{"compound": "YHg3", "space_group": "P63/mmc", "system": "(0001) surface, 9.7 Å film", "method": "DFT (r2SCAN)", "mean nearest-neighbor separation [angstrom]": 3.084, "extent of the slab's atomic coordinates along the surface normal [angstrom]": 7.691, "minimum interatomic distance [angstrom]": 3.049}